Calculated properties

DFT-r2SCAN gives LaYRh$_{4}$Si$_{4}$ (P4/mmm) an interband ε2 (3 eV) of 12 and an interband ε2 (5 eV) of 7.7. DFT-r2SCAN predicts that TiNiRuZn (Pmmm) has an interband ε2 (0.5 eV) of 38, an interband ε2 (0.75 eV) of 30, an interband ε2 (1 eV) of 37, an interband ε2 (1.25 eV) of 34, an interband ε2 (1.5 eV) of 34 and an interband ε2 (2 eV) of 37. DFT-r2SCAN gives YMg$_{2}$Rh$_{2}$ (P4/mbm) an interband ε2 (3 eV) of 15 and an interband ε2 (5 eV) of 5.8. DFT-r2SCAN gives MgAu4Zn2In (R-3m) an interband ε2 (0.5 eV) of 72, an interband ε2 (0.75 eV) of 34, an interband ε2 (1 eV) of 32, an interband ε2 (1.25 eV) of 30, an interband ε2 (1.5 eV) of 26 and an interband ε2 (2 eV) of 21.